Ir4 Sc5 Sn1 in #83 by PBEsol → heat of formation -0.89 eV per atom
B2 Co1 Ni1 in #11 by r²SCAN → average volume per atom 7.8 Å³ per atom